{"compound": "interstitial O near SiO2 on the (0001) and (000-1) faces of 4H-SiC", "system": "2.0 Å into the amorphous SiO2 from interface 2, the C face, (000-1), of 4H-SiC against SiO2, bonded to 1 O + 1 Si at charge 0, bonded to 2 Si at charge -2, Fermi level at the VBM of 4H-SiC, against O2 molecules", "method": "DFT (r2SCAN)", "remark": "one site in one model; not checked against measurements", "formation energy (charge 0) [eV]": 1.30}
{"compound": "HCO adsorbed on Rh(111) precovered with 1.9 (Cp) per nm²", "system": "1.57 nm² cell", "method": "RPBE//rev-vdW-DF2", "remark": "the same calculation in rev-vdW-DF2 missed its lab check on clean surfaces", "formation energy (against CH4(g), H2O(g) and H2(g)) [eV]": 2.00}
{"compound": "H adatom on Al/Co-terminated CoAl(110) at an initial Cl coverage of 6.6 nm⁻²", "system": "0.91 nm² cell", "method": "RPBE//rev-vdW-DF2", "remark": "the same calculation in rev-vdW-DF2 missed its lab check on clean surfaces", "formation energy (against H2(g)) [eV]": -0.33, "change in adsorption energy from the clean surface (positive if weaker) [eV]": 0.27}
{"compound": "Al(dmap)(CH3) adsorbed on Al-terminated NiAl(100)", "system": "dmap: 1-dimethylamino-2-propoxide", "method": "rev-vdW-DF2", "remark": "this method missed its lab check; some starts fell apart, so it may be short-lived", "formation energy (against Al(s), CH4(g), H2O(g), NH3(g) and H2(g)) [eV]": 1.80}
{"compound": "SiH3 adsorbed on Si-terminated tetragonal WSi2(112) precovered with 12.9 O per nm²", "system": "1.24 nm² cell", "method": "r2SCAN+rVV10//rev-vdW-DF2", "remark": "the same calculation in rev-vdW-DF2 missed its lab check on clean surfaces; the surface itself rearranges; may include a further rebuilding of the surface", "formation energy (against SiH4(g) and H2(g)) [eV]": -0.19}
{"compound": "SiH3SiH2SiH2* on TaSi2(10-12) (Si-terminated) with 6.5 I per nm² pre-adsorbed", "system": "1.53 nm² cell", "method": "r2SCAN+rVV10//rev-vdW-DF2", "remark": "the same calculation in rev-vdW-DF2 missed its lab check on clean surfaces; an adsorbed state may be short-lived; the search may have missed a lower arrangement of the layer", "formation energy (against SiH4(g) and H2(g)) [eV]": 0.77, "change in adsorption energy from the clean surface (positive if weaker) [eV]": 2.51}